We ran a mean-field microkinetic model on optB88-vdW//rev-vdW-DF2 (worse than guessing on published processes) on thermal atomic layer deposition of Mo on the (110) face of molybdenum from allyldicarbonyl(cyclopentadienyl)molybdenum(II) and then (CH₃)₃CNH₂ (doses: 10 Pa for 2 s then 100 Pa for 10 s, with 5 s purges) (remark: this model missed its lab check; the precursor already loosens a ligand as it lands; the model has no sink for the precursor's carbon, so any that stays limits growth; no growth of Mo, with solid C favoured; that may be false, as this functional puts deposition too far uphill) and found that its net Mo deposition per ALD cycle at 100 °C is 0.00 atoms/nm², its net Mo deposition per ALD cycle at 200 °C is 0.00 atoms/nm², its net Mo deposition per ALD cycle at 300 °C is 0.00 atoms/nm² and its net Mo deposition per ALD cycle at 400 °C is 0.00 atoms/nm².